{"compound": "SnZrS2Se2", "space_group": "Cm, No. 8", "method": "r2SCAN+rVV10", "electronic density of states near the Fermi level (within about 0.2 eV) [states/eV per atom]": 0.118}